## amorphous InGaZnO4 of low density (4.75 g/cm³), H atom (of a hydroxyl; nearest O at 1.042 and 1.48 Å; its O has Zn at 2.05 Å (which has 4 O), In at 2.10 Å (5 O), Zn at 2.10 Å (4 O)) at interstitial H (charge +1; as a hydroxyl; nearest metals Zn at 2.5 Å, In at 2.6 Å, Ga at 2.6 Å, Zn at 2.6 Å and Zn at 2.8 Å)
r²SCAN results
remark: such values missed their lab check, which had only other elements; a learned potential made the glass; includes a lasting rearrangement of the glass
²H quadrupolar coupling constant (C_Q): 0.116 MHz
electric field gradient asymmetry parameter: 0.18